First-principles data

[HSE06] Al2HfO5 (Cmcm): calculated band gap Eg = 6.82 eV